{"formula": "GaOs2O6", "sg": "P42/mnm, #136", "xc": "PBEsol", "crystal density [g/cm3]": 9.65, "D(EF) [per eV per atom]": 0.79}
{"formula": "YPtB", "sg": "P213, #198", "xc": "PBE", "crystal density [g/cm3]": 9.76, "cohesive energy Ec [eV atom⁻¹]": 6.19, "D(EF) [per eV per atom]": 0.36}
{"formula": "WIr", "sg": "Pnma", "xc": "PBE", "crystal density [g/cm3]": 20.56, "signed distance to the hull of all other phases (positive above) [meV/atom]": 77, "cohesive energy Ec [eV atom⁻¹]": 8.09, "D(EF) [per eV per atom]": 0.59}
{"formula": "B1 KF", "xc": "r²SCAN", "crystal density [g/cm3]": 2.57, "cohesive energy Ec [eV atom⁻¹]": 3.79, "experiment": "density = 2.48 g/cm³ (carobbiite), cohesive energy = 3.81 eV per atom"}